Calculated properties

According to r²SCAN+D4, orthorhombic HfZrTe₂O₈ in No. 30 has a calculated density of 7.19 g/cm3 and an energy above the convex hull of competing phases of 56 meV atom⁻¹. At the r²SCAN level, cubic Li₂PtSn in No. 216 shows a calculated density of 8.68 g/cm3, an energy above the convex hull of competing phases of -58 meV atom⁻¹, a cohesion energy of 3.71 eV atom⁻¹ and a N(EF) of 0.32 per eV per atom. According to r²SCAN, K2Cu9S6 in Pm has a calculated density of 4.35 g/cm3, a cohesion energy of 3.67 eV atom⁻¹ and a N(EF) of 0.196 per eV per atom. At the r²SCAN level, K2CdZnP2 in P-6m2 shows a calculated density of 3.36 g/cm3, an energy above the convex hull of competing phases of 36 meV atom⁻¹ and a cohesion energy of 2.34 eV atom⁻¹. At the r²SCAN level, rhombohedral RbNb(BO₃)₂ in No. 166 shows a calculated density of 3.74 g/cm3, an energy above the convex hull of competing phases of 20 meV atom⁻¹ and a cohesion energy of 6.35 eV atom⁻¹. At the r²SCAN+rVV10 level, B-V₂O₅ in No. 15 shows a calculated density of 4.29 g/cm3, an energy above the convex hull of competing phases of 19 meV atom⁻¹ and a cohesion energy of 5.93 eV atom⁻¹. Measurements on V2O5 (Pmmn) find a density of 3.35 g/cm³ (298 K). Measurements on V2O5 (orthorhombic, Pmmn) find a cohesive energy of 3802 kJ/mol (atomization energy at 0 K). According to r²SCAN, hexagonal RaPdP in No. 187 has a calculated density of 7.80 g/cm3, an energy above the convex hull of competing phases of 63 meV atom⁻¹, a cohesion energy of 3.92 eV atom⁻¹ and a N(EF) of 0.42 per eV per atom. At the r²SCAN level, CaCu5-type YCu₅ in No. 191 shows a calculated density of 7.74 g/cm3, an energy above the convex hull of competing phases of -34 meV atom⁻¹, a cohesion energy of 4.13 eV atom⁻¹ and a N(EF) of 0.47 per eV per atom. At the r²SCAN+rVV10 level, orthorhombic KCuZrTe₃ in No. 63 shows a calculated density of 5.53 g/cm3, an energy above the convex hull of competing phases of -31 meV atom⁻¹ and a cohesion energy of 4.04 eV atom⁻¹. At the r²SCAN level, orthorhombic CdTaF₇ in No. 74 shows a calculated density of 4.24 g/cm3, an energy above the convex hull of competing phases of 43 meV atom⁻¹ and a cohesion energy of 4.81 eV atom⁻¹. At the r²SCAN level, orthorhombic LaYAl₂O₆ in No. 26 shows a calculated density of 5.93 g/cm3 and a cohesion energy of 6.83 eV atom⁻¹. At the r²SCAN level, orthorhombic Lu₂Co₄B₄C₂H in No. 38 (non-spin-polarized) shows a calculated density of 8.71 g/cm3, a cohesion energy of 5.74 eV atom⁻¹ and a N(EF) of 0.416 per eV per atom.